Co2 Cu1 Nb1 in #123 (fixed NbRh$_{2}$Cu cell) was studied in hybrid DFT (HSE06), where its net moment equals 0.90 μB per atom.

Within PBEsol+SOC, ReFeB2 in Amm2 is found to have a net moment of 0.39 μB per atom.

Within r2SCAN+D3(BJ), Hf2 S2 Se3 Te1 V1 in #8 is found to have a net moment of 0.14 μB per atom.

Within PBEsol+SOC, Sc1 Ti1 in #164 (4/4 superlattice) is found to have a net moment of 0.14 μB per atom.